At the DD-PBE0 on HSE06 geometries level, Ba on Hf's site next to Ti on Hf's site in monoclinic HfO2 (space group P21/c) (charge -1, spin 1/2, about C1 symmetry, nucleus: Hf with 7 O at 2.01 to 2.32 Å, 2.11 Å from the atom with the most spin) (remark: this charge is never the stable one) shows a spin-up minus spin-down electron count in the atom's Voronoi cell of -0.003 electrons.
At the r2SCAN on HSE06 geometries level, a Si self-interstitial (Si_i) in zinc-blende SiC (3C polytype, charge +2, spin 1, about C3v symmetry, nucleus: Si with 4 C at 1.83 Å and 6 Si at 2.38 to 2.40 Å, part of the defect and with the most spin) (remark: the ground state is unsure; the cell is far too small for this state) shows a spin-up minus spin-down electron count in the atom's Voronoi cell of 0.061 electrons.
At the PBEsol on HSE06 geometries level, a H–Ag defect pair (H_i–Ag_Si) in diamond cubic Si (space group Fd-3m, no. 227) (charge 0, spin 1, about C3v symmetry, nucleus: Si with 4 Si at 2.33 to 2.36 Å, 2.33 Å from the atom with the most spin, mean of 6 alike) (remark: not fully relaxed) shows a spin-up minus spin-down electron count in the atom's Voronoi cell of 0.034 electrons.
According to r2SCAN on HSE06 geometries, a vacancy–W defect pair (v_Hf–W_Hf) in HfZrO4 (space group Pc, no. 7) (polar orthorhombic phase, Hf and Zr in alternate (001) planes, charge -3, spin 1/2, about C1 symmetry, nucleus: Zr with 7 O at 1.94 to 2.46 Å, 3.87 Å from the atom with the most spin) has a spin-up minus spin-down electron count in the atom's Voronoi cell of 0.004 electrons.
At the HSE level, Cr on Si's site in zinc-blende SiGe (space group F-43m) (an ordered alloy, charge 0, spin 1, about Td symmetry, nucleus: Si with 4 Ge at 2.39 to 2.40 Å, 3.92 Å from the atom with the most spin, mean of 12 alike) (remark: may be spin-contaminated) shows a spin-up minus spin-down electron count in the atom's Voronoi cell of -0.018 electrons, a local s-channel spin population (PAW-sphere projection) of 0.001 electrons, a l = 1 component of the spin population in the atom's PAW sphere of -0.005 electrons and a d-projected spin magnetization within the atom's PAW sphere of -0.002 electrons.
At the r2SCAN on HSE06 geometries level, a Rh-for-Zr substitution (Rh_Zr) in m-ZrO2 (charge 0, spin 1/2, about C1 symmetry, nucleus: Zr with 7 O at 2.07 to 2.27 Å, 3.61 Å from the atom with the most spin) shows a spin-up minus spin-down electron count in the atom's Voronoi cell of 0.003 electrons.
At the DD-PBE0 on HSE06 geometries level, Fe on Y's site in cubic Y2O3 (space group Ia-3) (charge 0, spin 5/2, on the Y site with 6 O at a mean 2.28 Å, about S6 symmetry, nucleus: Y with 6 O at 2.24 to 2.34 Å, 3.97 Å from the atom with the most spin, mean of 6 alike) shows a spin-up minus spin-down electron count in the atom's Voronoi cell of 0.003 electrons.
According to r2SCAN on HSE06 geometries, a Se-for-N substitution (Se_N) in β-Si3N4 (space group P63/m, no. 176) (charge -2, spin 1/2, on the N site with 3 Si at a mean 1.74 Å, about C1 symmetry, nucleus: Si with 3 N at 1.78 to 1.81 Å and 1 Se at 2.33 Å, with the most spin) (remark: this charge is never the stable one) has a spin-up minus spin-down electron count in the atom's Voronoi cell of 0.351 electrons.
At the r2SCAN on HSE06 geometries level, a Hg-for-Sn substitution (Hg_Sn) in rutile SnO2 (space group P42/mnm, no. 136) (charge +1, spin 1/2, about C2h symmetry, nucleus: O with 1 Hg at 2.05 Å and 2 Sn at 2.09 to 2.13 Å, 2.65 Å from the atom with the most spin, mean of 2 alike) shows a spin-up minus spin-down electron count in the atom's Voronoi cell of 0.043 electrons.
According to DD-PBE0 on HSE06 geometries, a Hf–Ge defect pair (Hf_Al–Ge_Al) in sapphire (Al2O3) (charge -1, spin 1/2, about C3 symmetry, nucleus: Hf with 6 O at 2.00 to 2.17 Å, part of the defect, 2.7 Å from the atom with the most spin) has a spin-up minus spin-down electron count in the atom's Voronoi cell of 0.140 electrons.
According to PBEsol on HSE06 geometries, a Pt-for-Ga substitution (Pt_Ga) in zinc-blende GaP (space group F-43m, no. 216) (charge -2, spin 1/2, about Cs symmetry, nucleus: P with 4 Ga at 2.35 to 2.38 Å, 5.87 Å from the atom with the most spin, mean of 4 alike) has a spin-up minus spin-down electron count in the atom's Voronoi cell of 0.025 electrons.